First-principles data

AlTi₄Mg₃ (P4/mmm) by HISS => volume 17.8 Å³ per atom